Calculated properties

ωB97X-D3(BJ) gives the reactant adduct in the vapor-phase ligand-exchange step PtH₃F₃ + BH₃ → PtH₄F₂ + BH₂F (triplet) a B–F distance (bond formed in the reaction) of 1.38 angstrom and a Mayer bond order of the B–F bond formed in the reaction of 0.91.